DFT results

## perovskite SrZrO3 with 2 Gd for Sr and 1 Sr vacancy in 8 formula units, lowest arrangement found, stress-free, space group Pm, pseudocubic axes a ≤ b ≤ c, single domain at 0 K and fixed strain
PBEsol results
remark: not checked against measurements; the cell is polar, so this may be a frozen ferroelectric's response
permittivity between fields of ±1 MV/cm (along a): 32.5
polarization induced by 1 MV/cm (along a, in the stiffer sense): 2.76 μC/cm²
energy density stored at 1 MV/cm (along a, in the stiffer sense): 1.38 J/cm³
polarization induced by 1 MV/cm (along a, in the softer sense): 2.82 μC/cm²
energy density stored at 1 MV/cm (along a, in the softer sense): 1.41 J/cm³

## the reactant complex of the gas-phase ligand exchange TiH3Br + BH3 → TiH4 + BH2Br, singlet
ωB97X-D3(BJ) results
B-Br distance (bond that the reaction forms): 3.96 Å
B-Br Mayer bond order (bond that the reaction forms): 0.00

## aqueous ligand-exchange step [TaO(OH)₄(H₂O)]⁻ + C₂H₅NO₂ = [TaO(C₂H₄NO₂)(OH)₃]⁻ + 2 H₂O, ligand, in any protonation state: acetohydroxamate
ωB97M-V/SMD//B3LYP-D4 with 12 explicit outer waters results
remark: not checked against measurements, and ωB97M-V/SMD's mean absolute error on binding constants is 2.5 log units
log10 of the equilibrium constant at 25 °C: 6.1
standard Gibbs energy of reaction at 25 °C: -35.0 kJ/mol

## the reaction Al(N(CH3)2)3* → Al(N(CH3)2)2* + N(CH3)2* on Al-terminated RuAl(100) precovered with 11.2 F per nm², 1.61 nm² cell
harmonic transition-state theory on RPBE//rev-vdW-DF2 results
remark: the layer rearranges into a higher form than its reference, and a lower one may exist; the barrier may be too high, as the path starts above the reactants' lowest state; the search may have missed a lower arrangement of the layer; may be too fast, as any rise to the separated fragments isn't counted
log10 of the forward rate constant in s⁻¹ (200 °C): 12.3
log10 of the forward rate constant in s⁻¹ (300 °C): 12.9
log10 of the forward rate constant in s⁻¹ (400 °C): 13.1

## the aqueous cleavage of the Sc-O bond of ScCl2(H2O)-OSc(OH)2(H2O) (a cluster model of Sc2O3) by OH⁻, 3 further explicit waters, etchant at 1 mol/L, hydrolysis
ωB97M-V/SMD//B3LYP-D4 results
remark: this method missed its lab check; the metal has fewer neighbors than in many solids, so may react far more easily than its film; the metal may hold too few waters; ωB97M-V's barriers on metals are below measured ones; forms with a further bridge, which can be much lower, were left out
Gibbs energy barrier at 25 °C (largest rise from the reactants or any minimum reached first): 54.2 kJ/mol
log10 of the Eyring rate per bond in s⁻¹ (25 °C, 1 mol/L of etchant): 3.3

## rutile GeO₂, complex formed by a substitutional N impurity at the O site and a vacancy on the O sublattice, charge -1, C1 symmetry, local vibrational mode: the only one
r2SCAN results
remark: its lab check passed, but had no case like this
isotope shift of the harmonic wavenumber (¹⁵N in place of ¹⁴N at the defect's N): -26.5 cm-1
isotope shift of the harmonic wavenumber (¹⁸O in place of ¹⁶O at a nearby O): -4.7 cm-1

## step (CH₃)₂NNH₂* → N(CH₃)₂* + NH₂* on the (111) surface of rhodium precovered with 1.9 (Cp) per nm², 1.57 nm² cell
harmonic transition-state theory on r2SCAN+rVV10//rev-vdW-DF2 results
remark: the same calculation in rev-vdW-DF2 missed its lab check on clean surfaces' barriers; the slab's lower magnetic state isn't used; may be too fast, as any rise to the separated fragments isn't counted
log10 of the forward rate constant in s⁻¹ (200 °C): 9.3
log10 of the forward rate constant in s⁻¹ (300 °C): 9.9
log10 of the forward rate constant in s⁻¹ (400 °C): 10.3

## bare m-HfO₂(1̄11) surface, F atom (bonded to C; F-C 1.36 Å; one of 4 alike) of intact adsorbed hexafluorobutadiene, coverage 0.76 per nm²
HSE06 ΔSCF on r2SCAN+rVV10 geometries results
remark: not checked against measurements; at best metastable, as a reacted form is lower
core-level F 1s binding-energy shift (relative to F bonded to C in gaseous C4F6, a mean over 4 such atoms): -2.16 eV

## reaction Co(CH3CH(CH2)CH3)(tmeda)Cl* → Co(tmeda)Cl* + CH3CH(CH2)CH3* on Al/Co-terminated CoAl(110), tmeda: tetramethylethylenediamine
harmonic transition-state theory on rev-vdW-DF2 results
remark: this method missed its lab check on barriers; no saddle was found on the path; further bonds break past the saddle
log10 of the backward rate constant in s⁻¹ (300 °C, per site at unit coverages): 7.3

## dissociation of adsorbed HCOOH into HCOO* and H* on Ru(0001) bearing 1.3 hexafluoroacetylacetonate per nm², 1.59 nm² cell, hfac: hexafluoroacetylacetonate
harmonic transition-state theory on r2SCAN+rVV10//rev-vdW-DF2 results
remark: the same calculation in rev-vdW-DF2 missed its lab check on clean surfaces' barriers; an adsorbed state may be short-lived
log10 of the forward rate constant in s⁻¹ (200 °C): 9.2
log10 of the forward rate constant in s⁻¹ (300 °C): 9.9
log10 of the forward rate constant in s⁻¹ (400 °C): 10.4

## Nb adatom on Ag(111)
r2SCAN+rVV10 results
distance to the nearest Ag atom (at the easiest hop's saddle): 2.73 Å
height above the clean surface's outermost atom (at the easiest hop's saddle): 2.11 Å
Bader charge (at the easiest hop's saddle): 0.55 e
magnitude of its Hirshfeld spin moment (at the easiest hop's saddle): 3.50 μB

## addition reaction OsO₄ + HI → OsO₃(OH)I in the gas phase
ωB97M-V//ωB97X-D3(BJ) results
Eckart tunneling factor at the highest transition state (100 °C): 2.8
Eckart tunneling factor at the highest transition state (200 °C): 1.8
Eckart tunneling factor at the highest transition state (300 °C): 1.5
Eckart tunneling factor at the highest transition state (400 °C): 1.3

## N on O's site near the interface of SiO2 on Si(001), 0.5 Å into the amorphous SiO2 from interface 2, at a site bonded to 2 Si
HSE06 results
remark: one site in one model; this method missed its lab check
isotropic N-14 hyperfine coupling of the atom with the most spin (charge state 0): 12.6 MHz

## α-cristobalite SiO₂(101) surface with 4.9 single silanol groups per nm², band of the Si-O stretch of O bonded to Hf and Si (mixed with the Hf-O stretch of O bonded to Hf and Si; one mode per cell) at the reacting site before the step Hf-O-H* + Zr(NMe2)4 → Hf-O-Zr(NMe2)3* + HNMe2 (earlier: HfCl4 binds at O-H and loses Cl as HCl, then H2O replaces the grafted group's Cl with OH, releasing HCl (three times)), 1.6 nm² cell
PBEsol results
remark: not checked against measurements
infrared intensity (per cell, field normal to the surface): 170 km/mol

## Ta₂C (space group P3̄m1), Sn diffusing by the vacancy mechanism, on Ta's site, paired with a vacancy of Ta
RPBE on r2SCAN geometries results
remark: the same calculation in r2SCAN missed its lab check
activation energy of diffusion at a fixed vacancy concentration: 2.95 eV

## amorphous oxide of In and Zn in the atomic ratio 1:2, In atom (bonded to 5 O and 1 H; to 5 O without the defect; 1.96 Å from the defect) at interstitial H (charge -1; as H on metal; nearest metals Zn at 1.8 Å, In at 2.0 Å, Zn at 2.8 Å, Zn at 3.0 Å and In at 3.0 Å)
r2SCAN results
remark: not checked against measurements; a learned potential made the glass; usually not the lowest form at this charge; without the cell's charged background, about 0.2 eV higher per unit of positive charge; with the core hole its sign may differ
initial-state In 1s binding-energy shift (relative to its element's mean in the defect-free film): -0.12 eV
initial-state In 1s binding-energy shift (relative to the same atom without the defect): -0.37 eV

## clean (1̄11) surface of monoclinic ZrO₂, ordered monolayer of the thiol C11H25NS (R-SH → RS* + H*, R = 11-aminoundecyl, H* on a surface anion), 2.25 molecules per nm², 1 per cell
optB88-vdW on rev-vdW-DF2 geometries results
remark: not checked against measurements
reaction energy per molecule (from the uncoated surface and the gas, negative if favourable): -2.82 eV

## amorphous oxide of In and Zn in the atomic ratio 1:5, O atom (neighbours Zn at 1.94 Å (which has 3 O), Zn at 2.01 Å (4 O), Zn at 2.01 Å (5 O), Zn at 2.04 Å (4 O); 3.33 Å from the defect) at interstitial H (charge -1; as H on metal; nearest metals Zn at 1.7 Å, Zn at 1.7 Å, Zn at 2.6 Å, In at 2.6 Å and In at 3.3 Å)
r2SCAN results
remark: such values missed their lab check; a learned potential made the glass; usually not the lowest form at this charge
quadrupole coupling C_Q of ¹⁷O: 2.61 MHz
field-gradient asymmetry η: 0.52

## C substituting for Si at the coincidence interface of C54 TiSi2(001) with Ti-terminated TiN(111), one solute atom per 1.38 nm², matched at 7:19 surface cells, rotated by 4.2°, TiN strained by -3.1% and -3.6%, with a the shortest axis and c the longest
r2SCAN results
remark: this method missed its lab check; an idealized interface, with no sites tried inside the TiN; may not be fully relaxed; the host has moments that may be an artifact; the interface was relaxed in a higher electronic state; the fracture surfaces are metastable; the conductor would break within itself first
Rice-Wang change in the work of separation per solute atom (negative if embrittling) (solute on the TiN fracture surface): -0.12 eV
change in the work of separation per area (solute on the TiN fracture surface): -0.01 J/m²

## Ge-I, complex formed by substitutional C and an interstitial H atom, at the measured lattice, charge 0, spin 1/2, about C3v symmetry, nucleus: Ge with 1 H at 2.17 Å and 3 Ge at 2.41 to 2.42 Å, with the most spin
DD-PBE0 on HSE06 geometries results
net spin on the atom (in its Voronoi cell): 0.387 electrons

## TaSi₂ (space group P6₂22), C40 structure, in shear on (0001) along [-12-10], other stresses relaxed
RPBE results
remark: the same calculation in r2SCAN missed its lab check
ideal shear strength (first peak of the true stress): 19.4 GPa

## first transition state in the aqueous cleavage of the Zr-O bond of Zr(OH)3-OSi(OH)3 (a cluster model of a silicate of Zr) by F⁻, 3 further explicit waters, etchant at 1 mol/L, a path on which the metal first binds the new group; at this point: Zr-F forms and Zr-O breaks
ωB97M-V/SMD//B3LYP-D4 results
Zr-O Wiberg bond order (bond to the leaving group): 0.66
intrinsic atomic orbital charge on the central Zr: 1.71 e
intrinsic atomic orbital charge on the leaving O: -0.99 e
Zr-F Wiberg bond order (forming bond): 0.12

## wurtzite AlN, complex formed by a substitutional Be impurity at the Al site and an interstitial H atom, charge -1, spin 1/2, about Cs symmetry, nucleus: Al with 4 N at 1.90 to 1.92 Å and 1 H at 2.05 Å, 2.05 Å from the atom with the most spin
PBEsol on HSE06 geometries results
remark: this charge is never the stable one; the isotropic part lacks core polarization
isotropic ²⁷Al hyperfine coupling a: -3.12 MHz
axial ²⁷Al hyperfine coupling b (A∥ = a + 2b): 1.82 MHz

## ordered Ga₀.₈₇₅Al₀.₁₂₅As (space group F4̄3m), substitutional Ni impurity at the Al site, an ordered alloy, in the growth that favours it most, with chemical potentials relative to the elements of -0.36 eV for Ni and -1.02 eV for Al
r2SCAN with HSE06 band edges results
remark: the defect may not keep this charge in a larger cell; not checked against measurements
formation energy with Fermi level at valence band top (charge +1): 1.44 eV
formation energy with Fermi level at valence band top (charge -3): 5.11 eV